Calculated properties

The etch reaction GaF3(s) + 3 CF3COOH(g) → Ga(CF3COO)3(g) + 3 HF(g) of GaF3 (bulk) (space group R-3c) was studied in HSE06-D3(BJ)//r2SCAN+rVV10 (remark: only r2SCAN+rVV10 has a lab check's verdict), where its net reaction energy per atom removed equals 2.10 eV.

Within r2SCAN+rVV10, the reaction Mg* + 2 HCl(g) + 2 CH3CN(g) → Mg vacancy holding 2 H + MgCl2(CH3CN)2(g) at a top Mg atom (originally bonded to 5 O) on clean (100) surface of MgO (1.41 nm² surface cell) (remark: not checked against measurements) is found to have a net reaction energy per atom removed of -0.92 eV.

Within HSE06-D3(BJ)//r2SCAN+rVV10, the reaction Fe* + 3 CH3OH(g) → Fe vacancy holding 3 H + Fe(OCH3)3(g) at a top Fe atom (originally bonded to 5 O) on Fe2O3(01-12) (α phase, bare surface) (1.35 nm² surface cell) (remark: r2SCAN+rVV10 missed its lab check on which materials etch) is found to have a net reaction energy per atom removed of 0.30 eV.

The reaction Zr* + 4 F* + 3 CH3OH(g) → Zr vacancy + ZrF(OCH3)3(g) + 3 HF(g) at a top Zr atom (originally bonded to 6 F) on β-ZrF4(-111) slab (1.80 nm² surface cell) was studied in RPBE//r2SCAN+rVV10 (remark: r2SCAN+rVV10 missed its lab check on which materials etch), where its net reaction energy per atom removed equals 2.02 eV.

Within HSE06-D3(BJ)//r2SCAN+rVV10, the reaction Hf* + 4 F* + CH3OH(g) → HfF3(OCH3)(g) + HF(g) at the added Hf atom (originally bonded to 6 F) on HfF4(100) plus one HfF4 unit (1.52 nm² surface cell) (remark: r2SCAN+rVV10 missed its lab check on which materials etch) is found to have a net reaction energy per atom removed of 2.01 eV.

Within RPBE//r2SCAN+rVV10, the reaction Mn* + 2 Cl* + 2 PEt3(g) → Mn vacancy + MnCl2(PEt3)2(g) at a top Mn atom (originally bonded to 5 Cl) on MnCl2(10-14) (1.58 nm² cell) (remark: not checked against measurements) is found to have a net reaction energy per atom removed of -0.38 eV.

The reaction Sc* + 3 F* + 2 iPrOH(g) → Sc vacancy + ScF(OiPr)2(g) + 2 HF(g) at a top Sc atom (originally bonded to 5 F) on ScF3(100) at its fivefold site (1.62 nm² cell) was studied in rev-vdW-DF2//r2SCAN+rVV10 (remark: r2SCAN+rVV10 missed its lab check on which materials etch; includes a rearrangement of the surface; the vacancy's form may be peculiar to r2SCAN+rVV10), where its net reaction energy per atom removed equals 6.01 eV.

Within HSE06-D3(BJ)//r2SCAN+rVV10, the reaction In* + 3 F* + 3 Hacnac(g) → In vacancy + In(acnac)3(g) + 3 HF(g) (acnac = 4-iminopent-2-en-2-olate) at a top In atom (originally bonded to 6 F) on (01-12) InF3 (1.17 nm² surface cell) (remark: r2SCAN+rVV10 missed its lab check on which materials etch) is found to have a net reaction energy per atom removed of 3.66 eV.

The reaction Zr* + 4 F* + 2 H2(g) → Zr vacancy + ZrH2F2(g) + 2 HF(g) at a top Zr atom (originally bonded to 6 F; already out on the surface, 6.4 Å from its lattice site) on fluorinated monoclinic ZrO2(-111), with 18.0 F per nm² (in a rebuilt form of the surface, 1.33 nm² cell) was studied in RPBE//r2SCAN+rVV10 (remark: r2SCAN+rVV10 missed its lab check on which materials etch; the surface has many rebuilt forms, and lower ones may exist; the surface is metastable, as it has a lower form), where its net reaction energy per atom removed equals 5.25 eV.

Within ωB97M-V//r2SCAN+rVV10, the reaction Hf* + 4 F* + SiI4(g) → Hf vacancy + HfF3I(g) + SiFI3(g) at a top Hf atom (originally bonded to 6 F) on amorphous HfOF2 (1.39 nm² cell) (remark: r2SCAN+rVV10 missed its lab check on which materials etch; one site of one small amorphous model) is found to have a net reaction energy per atom removed of 2.80 eV.

Within RPBE//r2SCAN+rVV10, the reaction Co* + 2 HCl(g) + 2 PMe3(g) → Co vacancy holding 2 H + CoCl2(PMe3)2(g) at a top Co atom (originally bonded to 5 O) on clean (100) surface of CoO (1.42 nm² surface cell) (remark: not checked against measurements; a structure isn't fully relaxed; another spin state is close in energy) is found to have a net reaction energy per atom removed of -2.79 eV.

Within RPBE//r2SCAN+rVV10, the reaction Cu* + 2 Cl* + 2 H(Me2amd)(g) → Cu vacancy + Cu(Me2amd)2(g) + 2 HCl(g) (Me2amd = N,N'-dimethylacetamidinate) at a top Cu atom (originally bonded to 4 Cl) on CuCl2(001) (1.67 nm² cell) (remark: r2SCAN+rVV10 missed its lab check on which materials etch; a lower magnetic state may exist; its electronic state is in doubt) is found to have a net reaction energy per atom removed of 2.32 eV.

The reaction Zr* + 4 F* + 3 HBr(g) → Zr vacancy + ZrFBr3(g) + 3 HF(g) at a top Zr atom (originally bonded to 6 F) on amorphous ZrF4 (1.39 nm² cell) was studied in HSE06-D3(BJ)//r2SCAN+rVV10 (remark: r2SCAN+rVV10 missed its lab check on which materials etch; one site of one small amorphous model), where its net reaction energy per atom removed equals 3.07 eV.

Within RPBE//r2SCAN+rVV10, the reaction Al* + 3 F* + 2 PMe3(g) → Al vacancy + AlF3(PMe3)2(g) at a top Al atom (originally bonded to 6 F) on alpha-AlF3 (01-12), 6-fold coordinated site (1.92 nm² surface cell) (remark: not checked against measurements) is found to have a net reaction energy per atom removed of 1.71 eV.

Within r2SCAN+rVV10, the reaction La* + 3 Cl* + 3 HI(g) → La vacancy + LaI3(g) + 3 HCl(g) at a top La atom (originally bonded to 8 Cl) on (10-10) LaCl3 (1.96 nm² surface cell) (remark: this method missed its lab check on which materials etch) is found to have a net reaction energy per atom removed of 5.00 eV.

The reaction Ni* + 2 F* + 2 HCOOH(g) → Ni vacancy + Ni(HCOO)2(g) + 2 HF(g) at a top Ni atom (originally bonded to 5 F) on (110) NiF2 (1.20 nm² surface cell) was studied in ωB97M-V//r2SCAN+rVV10 (remark: r2SCAN+rVV10 missed its lab check on which materials etch; another spin state is close in energy), where its net reaction energy per atom removed equals 4.85 eV.

Within RPBE//r2SCAN+rVV10, the reaction W* + 2 CO(g) → W(CO)2(g) at the added W atom (originally bonded to 4 W) on W(110) surface with an adatom (1.77 nm² surface cell) (remark: not checked against measurements) is found to have a net reaction energy per atom removed of 2.94 eV.

The reaction Sn* + 4 F* + 3 CH3OH(g) → Sn vacancy + SnF(OCH3)3(g) + 3 HF(g) at a top Sn atom (originally bonded to 5 O and 1 F) on fluorinated rutile SnO2(110), with 9.3 F per nm² (1.29 nm² cell) was studied in rev-vdW-DF2//r2SCAN+rVV10 (remark: r2SCAN+rVV10 missed its lab check on which materials etch; sensitive to the slab's thickness; the last uptake includes an O atom's return to its site), where its net reaction energy per atom removed equals 5.42 eV.